First-principles data

WVN [P2/m] | DFT-r2SCAN | average V-site bond length (3 nearest neighbors) 2.036 Å
VTaC [P21/m] | DFT-r2SCAN | average V-site bond length (3 nearest neighbors) 2.050 Å